First-principles data

* ordered HgSe$_{0.5}$Te$_{0.5}$ [P$\bar{4}$m2], (100) face, d$_{slab}$ = 15.7 Å: LDA (remark: doubtful: it includes the strain energy of another functional's geometry) surface energy γ 0.27 J m-2
* NbMnCoGa [F$\bar{4}$3m], (110) face, d$_{slab}$ = 10.4 Å: r2SCAN (remark: doubtful: it includes the strain energy of another functional's geometry) surface energy γ 1.94 J m-2
* Mg4AlSn [P4/mmm], (101) surface, 11.6 Å film: HSE06 (remark: doubtful: it includes the strain energy of another functional's geometry) surface energy γ 0.56 J m-2
* SrRuSi3 [I4mm], (100) surface, 8.4 Å film: HSEsol (remark: doubtful: it includes the strain energy of another functional's geometry) surface energy γ 1.18 J m-2